Computed values

We ran PBE on NiAs-type MoN and found that its density of states within about 0.2 eV of the Fermi energy is 0.834 states/eV per atom.
We ran PET-OMAD-S (machine-learned potential) on HgZnTe₂ (P3m1, trigonal) (-0.75% biaxial strain in the (0001) plane) and found that its volume is 30.9 Å3/atom.
When In2B (Pnnm) is calculated with PBE, the calculated E_gap is 0.00 eV.
We ran LDA on FeCoB₂ (I4̄m2, tetragonal) and found that its magnetic moment is 0.37 μB per atom.
We ran GFN1-xTB (tight binding) on hexagonal diamond Sn (P6₃/mmc, hexagonal) (-1% biaxial strain in the (11-20) plane) and found that its energy relative to the unstrained structure is 2.014 meV per atom and its mean in-plane normal stress in the tension-positive convention is -0.902 GPa.
When TmCuAs2 (P4/nmm) is calculated with r²SCAN+D4 (remark: not the ground state), the magnetic moment is 0.42 μB per atom.
We ran PBEsol on GaAl₃Sb₄ (Pmm2, orthorhombic) (at 4 GPa) and found that its volume is 22.2 Å3/atom.
When Ti2IrNiSi4 (Pm) is calculated with PBE, the density of states within about 0.2 eV of the Fermi energy is 0.468 states/eV per atom.
When GeSi3O8 (Fmm2) (at 12 GPa) is calculated with PBEsol, the calculated E_gap is 4.98 eV.
We ran PET-OMAD-S (machine-learned potential) on PbGe₉ (Imm2, orthorhombic) (-4.5% uniaxial strain along [100]) and found that its volume is 23.8 Å3/atom.
When SnGeBi₄Te₈ (C2/m, monoclinic) is calculated with PBE0, the calculated minimum direct band gap is 1.318 eV.
When Ga₂AlN₃ (P3m1, trigonal) is calculated with PET-MAD-S 1.6 (machine-learned potential), the volume is 11.1 Å3/atom.
When MgCdSnGeO₆ (R3, rhombohedral) (+3% biaxial strain in the (0001) plane) is calculated with r2SCAN, the lattice parameter a is 5.405 Å, the cell parameter along the c axis is 13.47 Å, the calculated density is 6.199 g/cm^3, the average nearest-neighbor distance ⟨d_NN⟩ is 1.999 Å, the minimum distance from O to its nearest neighbors is 1.918 Å and the maximum distance from O to its first-shell neighbors is 2.114 Å.
We ran MACE-MPA-0 (machine-learned potential) on LaCr₂BO₆ (R32, rhombohedral) (remark: not the ground state) and found that its elastic stiffness coefficient c44 is 31.66 GPa, its polycrystalline Poisson's ratio ν (Hill average) is 0.351, its longitudinal wave velocity of the polycrystalline aggregate is 6.421 km s⁻¹, its polycrystalline transverse sound velocity is 3.075 km s⁻¹ and its Θ_D (elastic) is 461.5 K.
We ran SevenNet-0 (machine-learned potential) on MnFePtNi₉ (P4mm, tetragonal) (-1% biaxial strain in the (110) plane) and found that its energy relative to the unstrained structure is 2.087 meV per atom and its mean in-plane normal stress in the tension-positive convention is -2.931 GPa.
We ran PET-OMat-S (machine-learned potential) on HfTaNbN₃ (Imm2, orthorhombic) (remark: without LO-TO splitting) and found that its top zone-centre optical mode is 594 cm⁻¹.